Calculated properties

Crystal, Symmetry, Functional, Heat of formation [eV atom⁻¹]
Y2VMnC3, No. 12, r²SCAN, -0.43
LaMnF6, No. 63, r2SCAN+U, -3.58
MnAu6Zn, I4mm, r²SCAN, -0.17
AlSi3, No. 74, r²SCAN, 0.06
La2AlO4, No. 14, r²SCAN, -3.44
MnCrF7, P-1, r2SCAN+U+rVV10, -2.66
CsHgF2, No. 129, r²SCAN, -2.07
FePdAl2, No. 221, r²SCAN, -0.56